Task: estimate the MACE-MPA-0 (machine-learned potential) result for RbK2Ag3C6 (space group C2/m).
Answer: ΔE_f 0.3 eV per atom

Q: What does LDA give for hexagonal Mo4AuGeC2 (space group P-6m2)?
A: The ΔE_f is -0.1 eV per atom.

Q: What does GGA-PBEsol give for hexagonal MoNi2 (space group P6/mmm)?
A: The ΔE_f is -0.1 eV per atom.

Task: estimate the MACE-MPA-0 (machine-learned potential) result for monoclinic niobium diarsenide (space group C2/m) (initialized in the C2/m phase).
Answer: ΔE_f -0.5 eV per atom

Q: What does GGA-PBEsol give for trigonal BaDyO6I (space group P312)?
A: The ΔE_f is -2.0 eV per atom.

Q: What does HSE give for trigonal SrCdCu2As2 (space group P-3m1) (remark: doubtful: it includes the strain energy of another functional's geometry)?
A: The ΔE_f is -0.5 eV per atom.

Q: What does GGA-PBEsol give for Y3As2 (space group R-3m)?
A: The ΔE_f is -1.2 eV per atom.

Q: What does PET-OMat-S (machine-learned potential) give for CrNi3As2 (space group Ibam)?
A: The ΔE_f is -0.2 eV per atom.

Task: estimate the r²SCAN result for rhombohedral K2InBiBr6 (space group R3).
Answer: ΔE_f -1.4 eV per atom

Q: What does vdW-DF2 give for rhombohedral CoNiGe2Si2 (space group R3m) (remark: doubtful: it includes the strain energy of another functional's geometry)?
A: The ΔE_f is 0.2 eV per atom.

Task: estimate the OFR2 result for orthorhombic Ba2SrY3Ag3In3 (space group Imm2) (remark: doubtful: it includes the strain energy of another functional's geometry).
Answer: ΔE_f -0.3 eV per atom

Task: estimate the PET-OMat-S (machine-learned potential) result for cubic ZrNbMnFe (space group F-43m).
Answer: ΔE_f -0.1 eV per atom

Task: estimate the GGA-PBEsol result for cubic strontium dioxide (space group Pa-3).
Answer: ΔE_f -1.9 eV per atom
In experiments on SrO2 (I4/mmm), the formation enthalpy is -641.42 kJ/mol (298 K).

Task: estimate the rVV10 result for monoclinic C26H16S2 (space group P2/c).
Answer: ΔE_f -0.1 eV per atom

Q: What does vdW-DF-C09 give for monoclinic copper indium selenide (space group C2/m) (remark: doubtful: it includes the strain energy of another functional's geometry)?
A: The ΔE_f is -0.3 eV per atom.
Experimentally, CuInSe2 (I-42d) has a formation enthalpy of -200 kJ/mol.

Q: What does LDA give for tetragonal UMn2Sn2 (space group I4/mmm) (remark: not the ground state; doubtful: it includes the strain energy of another functional's geometry)?
A: The ΔE_f is 0.4 eV per atom.